First-principles data

formula	system	theory	remark	result
hydroxylated monoclinic HfO2(-111), with 2.3 terminal OH and 2.3 bridging OH per nm²	N atom (in C8H19N2OW; bonded to C and W, and to Hf of the surface) of the adsorbed product of the step O-W(NtBu)2(NMe2)* + H2O → O-W(NtBu)2(OH)* + HNMe2 (earlier: W(NtBu)2(NMe2)2 binds at O-H and loses NMe2 as HNMe2), coverage 0.76 per nm²	r2SCAN ΔSCF on r2SCAN+rVV10 geometries	not checked against measurements; the product may have lower forms	core-level N 1s binding-energy shift (relative to N bonded to C and W in gaseous W(NtBu)2(NMe2)2) 0.18 eV; initial-state part of the N 1s shift (relative to N bonded to C and W in gaseous W(NtBu)2(NMe2)2) 1.11 eV; final-state (screening) part of the N 1s shift (relative to N bonded to C and W in gaseous W(NtBu)2(NMe2)2) -0.93 eV
pristine monoclinic ZrO2(-111)	N atom (in C4H12HfN2; bonded to 2 C and Hf, and to Zr of the surface; one of 2 alike) of the adsorbed product of the step Hf(NMe2)3* → Hf(NMe2)2* + NMe2* (earlier: Hf(NMe2)4 dissociates at its bond to NMe2), at a coverage of 0.75/nm²	r2SCAN ΔSCF on r2SCAN+rVV10 geometries	not checked against measurements; the product may have lower forms	ΔE_B(N 1s) vs. N bonded to 2 C and 1 Hf in Hf(NMe2)4(g) 0.39 eV; initial-state contribution to the N 1s core-level shift relative to N bonded to 2 C and Hf in gas-phase Hf(NMe2)4 1.67 eV; final-state contribution to the N 1s binding energy shift relative to N bonded to 2 C and Hf in gas-phase Hf(NMe2)4 -1.28 eV